| crystal | system | theory | shortest Nb(adsorbate)-Cu(surface) bond length [angstrom] | largest change in Nb-F bond length on adsorption [angstrom] |
|---|---|---|---|---|
| NbF5 adsorbed on bare Cu(111) | coverage 1.14 per nm², intact | r²SCAN+rVV10 | 3.06 | 0.052 |